Calculated properties

An O atom (bonded to 1 In and 2 Ga; 2.81 Å from the defect) at interstitial H (charge -1; as H on metal; nearest metals Ga at 1.5 Å, Ga at 2.5 Å, Zn at 2.8 Å, Ga at 3.3 Å and Ga at 3.4 Å) in amorphous InGaZnO4 of low density (5.53 g/cm³) was studied in LAK on r²SCAN geometries (remark: such values missed their lab check; a learned potential made the glass; usually not the lowest form at this charge; includes a lasting rearrangement of the glass), where its ¹⁷O C_Q equals 4.70 MHz.